DFT results

r2SCAN meta-GGA gives Sn3Sc2N4 (P-3m1) a ρ_calc of 6.321 g/cm³, a nearest-neighbor distance averaged over all atoms of 2.267 Å, a cell parameter a of 3.233 Å, a unit cell dimension c of 14.57 Å and a d_avg (Sn site to first-shell neighbours) of 2.431 Å.
DFT-LDA gives InGaCdO4 (R3m) (remark: doubtful: it includes the strain energy of another functional's geometry) a formation energy per atom of -1.7 eV per atom.